SrPd2Ge2 [I4/mmm], (101) surface, ending in Sr over Pd and, on the other side, ending in Pd over Ge by r2SCAN → mean surface energy 1.05 J/m², mean tensile surface stress averaged over directions 0.8 N/m